First-principles data

1. Ge(111) with every top Ge atom bearing a single Cl, etch step (*Ge)GeCl3 + *Ge-Cl → *Ge-*Ge + GeCl4(g), where the two that stay were already bonded before the step (GeCl4 leaving, with a neighbour's Cl; once the site has reacted with 2 HCl), 1.25 nm² cell: RPBE//r2SCAN+rVV10 (remark: r2SCAN+rVV10 missed its lab check on desorption; includes the strain of a crowded layer) ΔE_rxn (to separated products) -2.06 eV
2. the reaction Zr(CH3O)(MeCp)2(CH3)* → Zr(MeCp)2(CH3)* + CH3O* on Si-terminated ZrSi2(021) (axes c < a < b): optB88-vdW//rev-vdW-DF2 (remark: this method puts whole depositions too far uphill) ΔE of reaction with adsorbates at infinite separation -0.47 eV
3. Ir(111) + 8.8 F nm⁻² (terrace), etch step *IrF5 + *F → IrF6(g) (the Ir is an adatom, and takes F from the terrace), 1.02 nm² cell: RPBE//r2SCAN+rVV10 (remark: not checked against measurements) reaction energy to the adsorbed product in its most stable configuration found -0.05 eV
4. reaction Rh(PF3)* → Rh* + PF3* on Al/Rh-terminated RhAl(110) precovered with 11.9 Al per nm², 1.01 nm² cell: RPBE//rev-vdW-DF2 (remark: this method puts whole depositions too far uphill) ΔE of reaction with adsorbates at infinite separation 0.50 eV
5. bond scission of adsorbed Ni(CO)3 that gives Ni(CO)2* and CO* on the Al-terminated (10-11) surface of Ni2Al3: RPBE//rev-vdW-DF2 (remark: this method puts whole depositions too far uphill; a bond is so stretched that an adsorbate may be little more than its pieces) ΔE of reaction with adsorbates at infinite separation -0.78 eV
6. reaction MoF6* + Si* → MoF5* + SiF* on the Mo(111) surface: rev-vdW-DF2 (remark: this method puts whole depositions too far uphill) ΔE of reaction with adsorbates at infinite separation -1.88 eV
7. CH3CH2CHC(ads) → CH3CHCHC(ads) + H(ads) on Al/Cu-terminated θ-CuAl2(101): RPBE//rev-vdW-DF2 (remark: not checked against measurements) ΔE of reaction with adsorbates at infinite separation 0.46 eV
8. Hf(NH)F4(a) → HfF4(a) + NH(a), HfN(100), Hf/N termination: rev-vdW-DF2 (remark: this method puts whole depositions too far uphill) ΔE of reaction with adsorbates at infinite separation 2.00 eV